* Ru (0001), bare, reaction C5H14NSi* → CH2* + C4H12NSi* at a full inhibitor layer of (dimethylamino)trimethylsilane (bound by SiMe3(NMe2) → SiC5H14N* + ½ H2; 1.9 per nm²), 1.57 nm² cell: transition-state theory on optB88-vdW//r2SCAN+rVV10 (remark: r2SCAN+rVV10 missed its lab check on layers' densities and losses; a lower path may exist; the products may lie far above their lowest places; with estimated vibrations) log10 of the reverse rate constant in s⁻¹ at 250 °C 9.5
* W (110), bare, reaction AlMe2(OiPr) → AlMe(OiPr)* + Me* (AlMe2(OiPr) = isopropoxodimethylaluminium) at a full inhibitor layer of butanethiol (bound by BuSH → C4H9S* + ½ H2; 6.1 per nm²), 1.48 nm² cell: r2SCAN+rVV10 (remark: not checked against measurements; the inhibitors move aside, over an unknown barrier) final-state energy with products adsorbed, relative to reactants at infinite separation 2.35 eV
* pristine cubic TaN(100), distorted, reaction [C2H3O2]* + MoO2Cl2 → Cl* + [C2H3O2]MoO2Cl* at a full inhibitor layer of acetic acid (bound by AcOH → C2H3O2* + ½ H2; 5.2 per nm²), 1.54 nm² cell, gas at 10 Pa: transition-state theory on rev-vdW-DF2//r2SCAN+rVV10 (remark: not checked against measurements; an unconfirmed saddle; in the adsorbed product the ligand only bridges to the surface; its electronic state is in doubt; the ideal slab's distortion is peculiar to this cell; with estimated vibrations) log10 of the reverse rate constant in s⁻¹ at 400 °C 6.3
* a-Si₃N₄ with 4.3 NH₂/nm² and 4.3 NH/nm², reaction N-H* + Ru(EtCp)(dmpd) → N-Ru(dmpd)* + EtCpH (Ru(EtCp)(dmpd) = (2,4-dimethylpentadienyl)(ethylcyclopentadienyl)ruthenium) at a full inhibitor layer of butanal (bound by butanal → C4H8O*; 0.9 per nm²), 1.16 nm² cell, gas at 10 Pa: transition-state theory on r2SCAN+rVV10 (remark: not checked against measurements; crowded by its periodic images; its edge-sharing tetrahedra may be unusually reactive; one patch of a glass that a learned potential made; the slab has a lower form; with estimated vibrations) log10 of the net rate per site in s⁻¹ at 150 °C, ignoring competing reactions -19.0, log10 of the net rate per site in s⁻¹ at 250 °C, ignoring competing reactions -14.6, log10 of the net rate per site in s⁻¹ at 350 °C, ignoring competing reactions -11.7